Simulation summary

Ga–P bond cleavage in Ga(OH)2(H2O)-PH2 (a cluster model of GaP) by OH⁻ in aqueous solution, 3 further explicit waters, etchant at 1 mol/L, an alternative to the lowest path found, hydrolysis by ωB97M-V/C-PCM//B3LYP-D4 (remark: this method missed its lab check; the metal has fewer neighbors than in many solids, so may react far more easily than its film; the metal may hold too few waters; ωB97M-V's barriers on metals are below measured ones) -> Gibbs energy barrier at 25 °C (largest rise from the reactants or any minimum reached first) 120.7 kJ/mol